Q: What does r²SCAN+rVV10 give for Na3ReCl7 (space group Cm)?
A: The hole effective mass along b is 34 m_e.

Task: estimate the r²SCAN result for Sr6Rh2Pt (space group P-31m).
Answer: ε″ (interband, 3 eV) 6.5 and ε″ (interband, 5 eV) 2.5

Task: estimate the r²SCAN result for Y2Ag5Al5 (space group Pmmm).
Answer: density of electronic states at εF 0.28 per eV per atom

Task: estimate the r²SCAN result for CaMg2MnS4 (space group I4/mmm).
Answer: largest local spin moment inside an integration sphere 4.31 Bohr magnetons